DFT results

Calculations on conduction electrons in GeP2Se6 [R3, No. 146] with HSE06 + spin-orbit coupling yield a Seebeck coefficient at 600 K (doping 1e+18 per cm³) of -414 μV/K, a Seebeck coefficient at 600 K (doping 1e+19 per cm³) of -228 μV/K, a Seebeck coefficient at 600 K (doping 1e+20 per cm³) of -121 μV/K and a Seebeck coefficient at 600 K (doping 1e+21 per cm³) of -86 μV/K.
With r2SCAN meta-GGA, we obtain for Ca10(AsO4)6Se [P-3, No. 147] a rms displacement along one axis at 298 K (Ca) of 0.097 Å, a rms displacement along one axis at 298 K (As) of 0.078 Å, a rms displacement along one axis at 298 K (O) of 0.116 Å and a rms displacement along one axis at 298 K (Se) of 0.105 Å.
With r²SCAN+rVV10, we obtain for MgMnSe2 [P-4m2] (at 300 K) a lattice thermal conductivity of 13 W/(m K), an isotopically pure lattice thermal conductivity of 14 W/(m K), a lattice thermal conductivity in 100 nm grains of 6.0 W/(m K), a lattice thermal diffusivity of 8.8 mm²/s, an isochoric heat capacity of 1.52 MJ/(m³ K) and a heat capacity weighted anharmonic linewidth percent of frequency of 1.2.
Calculations on Ti4GaC3 MAX phase with r2SCAN meta-GGA yield a nearest neighbours (Ti–C) of 2.07 Å and a nearest neighbours (Ti–Ga) of 2.82 Å.
Calculations on BaSrV4N8 [P-31m, No. 162] with r2SCAN meta-GGA yield a strongest infrared line of 665 cm-1, a strongest infrared line's intensity of 18375 km/mol, a total infrared intensity of 32144 km/mol and a highest polar longitudinal frequency of 1035 cm-1.
Calculations on BaHf4(PO4)6 [R-3, No. 148] with r2SCAN meta-GGA yield a highest phonon frequency of 1249 cm-1, a highest longitudinal phonon frequency at gamma of 1247 cm-1, a mean phonon frequency of 482 cm-1, a Debye temperature of the mean phonon frequency of 926 K, a widest phonon gap of 340 cm-1 and a zero point energy of 89.7 meV/atom.
With r²SCAN + spin-orbit coupling, we obtain for free holes in defect chalcopyrite CdAl2S4 [I-4, No. 82] a highest power factor over relaxation time (300 K) of 29 ×10¹⁰ W/(m K² s), a highest power factor over relaxation time (600 K) of 34 ×10¹⁰ W/(m K² s) and a highest power factor over relaxation time (900 K) of 36 ×10¹⁰ W/(m K² s).
With r2SCAN meta-GGA, we obtain for NdBi2O4Cl [P4/mmm] (at 300 K) a median speed (heat carriers along the worst direction) of 1.0 km/s and a median lifetime (heat carriers along the worst direction) of 20 ps.
Calculations on LaBiO4 [C2/c] with HSE06 hybrid DFT yield an electronic permittivity of 4.61, a refractive index of 2.15, a birefringence of 0.160, a reflectance below the gap of 0.133 and an electronic polarisability of 11.6 Å³ per formula unit.
With r2SCAN meta-GGA, we obtain for YAl7N8 [Cm] a rms displacement at 298 K (N, a) of 0.065 Å, a rms displacement at 298 K (N, b) of 0.063 Å and a rms displacement at 298 K (N, c) of 0.064 Å.
Calculations on NiCO3 [R-3c] (at 600 K) with r²SCAN+U yield a lattice thermal conductivity of 6.9 W/(m K), an isotopically pure lattice thermal conductivity of 6.9 W/(m K), a lattice thermal conductivity in 100 nm grains of 5.7 W/(m K), a lattice thermal diffusivity of 1.8 mm²/s, an isochoric heat capacity of 3.77 MJ/(m³ K) and a heat capacity weighted anharmonic linewidth percent of frequency of 2.3.
With r2SCAN meta-GGA, we obtain for CdSiN2 [Pna21] an electron Frohlich coupling of 0.772, an electron polaron binding of 60 meV, an electron polaron mass of 0.38 m_e, a hole Frohlich coupling of 1.52, a hole polaron binding of 120 meV and a hole polaron mass of 1.6 m_e.
With HSE06 + spin-orbit coupling, we obtain for free holes in perovskite SrBiO3 a Seebeck coefficient at 300 K (doping 1e+18 per cm³) of 630 μV/K, a Seebeck coefficient at 300 K (doping 1e+19 per cm³) of 432 μV/K, a Seebeck coefficient at 300 K (doping 1e+20 per cm³) of 236 μV/K and a Seebeck coefficient at 300 K (doping 1e+21 per cm³) of 75 μV/K.
With HSE06 + spin-orbit coupling, we obtain for electrons in BaSr3Zr4O12 [Pm] a highest power factor over relaxation time (with a coefficient of at least 100 microvolt per K, 300 K) of 11 ×10¹⁰ W/(m K² s).
With r²SCAN+U, we obtain for Sc2V4O9 [P2/c, No. 13] a rms displacement at 298 K (Sc, a) of 0.063 Å, a rms displacement at 298 K (Sc, b) of 0.065 Å, a rms displacement at 298 K (Sc, c) of 0.065 Å, a rms displacement at 298 K (V, a) of 0.060 Å, a rms displacement at 298 K (V, b) of 0.059 Å and a rms displacement at 298 K (V, c) of 0.061 Å.
Calculations on TiV3O8 [P1] with r²SCAN+U and HSE06 yield an electronic permittivity of 5.33, an ionic permittivity of 13.2, a refractive index of 2.31, a birefringence of 0.233, a reflectance below the gap of 0.156 and an electronic polarisability of 19.6 Å³ per formula unit.
With HSE06 + spin-orbit coupling, we obtain for free holes in Ba3CdTa2O9 [P-3m1, No. 164] a highest power factor over relaxation time (300 K) of 49 ×10¹⁰ W/(m K² s), a highest power factor over relaxation time (600 K) of 76 ×10¹⁰ W/(m K² s) and a highest power factor over relaxation time (900 K) of 79 ×10¹⁰ W/(m K² s).
With r2SCAN meta-GGA, we obtain for corundum-type Mg4Ta2O9 [P-3c1, No. 165] a highest mode slope of 3.8 cm-1/GPa, a highest mode Gruneisen parameter of 0.75, a least Gruneisen parameter of modes from 50 cm-1 of 0.45 and a bulk modulus of 163 GPa.
Calculations on V4AuGaC2 [P-6m2, No. 187] with r2SCAN meta-GGA yield a resistivity rise at 300 K of 0.42 % per K, a resistivity at 77 K of 2.3 μΩ cm, a resistivity of 8nm wire along best of three axes at 300 K of 30 μΩ cm, a current weighted mean free path at 300 K of 6.7 nm, a Drude lifetime at 300 K of 18 fs and an electronic thermal conductivity by Wiedemann Franz at 300 K of 29 W/(m K).
Calculations on PtO2 [P63mc, No. 186] with r²SCAN+rVV10 (remark: without LO-TO splitting) yield a highest zone-center phonon frequency of 606 cm-1. In the lab, PtO2 (α, P-3m1) shows a highest zone-centre phonon of 560 cm⁻¹ (Eg, highest of Raman-active modes only, Raman scattering).
With r2SCAN meta-GGA, we obtain for Tb3WO6(BO3) [P63] (remark: signs depend on the cell's orientation) a second-harmonic coefficient (d33) of -1.07 pm/V and a second-harmonic coefficient (d31) of 0.21 pm/V.
With r²SCAN+rVV10, we obtain for NbOF3 [Cmcm, No. 63] a nearest neighbours (Nb–F) of 1.87 Å and a nearest neighbours (Nb–O) of 1.88 Å.
Calculations on RbAu3Se2 [P-3m1] with HSE06 + spin-orbit coupling yield a undoped carriers of each sign (900 K) of 1.2e+15 per cm³.
Calculations on free holes in Y2Ti2O7 [C2/m, No. 12] with r²SCAN + spin-orbit coupling yield a highest power factor over relaxation time (300 K) of 14 ×10¹⁰ W/(m K² s), a highest power factor over relaxation time (600 K) of 25 ×10¹⁰ W/(m K² s) and a highest power factor over relaxation time (900 K) of 29 ×10¹⁰ W/(m K² s).